When KFeF6 (space group R-3m) is calculated with evGW0@r²SCAN, the theoretical bandgap energy is 6.80 eV. When Kr (space group P6_3/mmc) (at a pressure of 2 GPa) is calculated with HSE06+D3, the theoretical bandgap energy is 8.85 eV. In experiments on Kr (solid, Fm-3m) at ambient pressure, the band gap is 11.6 eV (single crystal). When spinel CdAl2O4 (space group Fd-3m) (+4.5% shear strain between [110] and [001]) is calculated with DFT-LDA, the theoretical bandgap energy is 2.57 eV. When NbAu3 (space group P63/mmc) (on the lattice of NbPd3) is calculated with HSE06 hybrid DFT, the theoretical bandgap energy is 0.00 eV.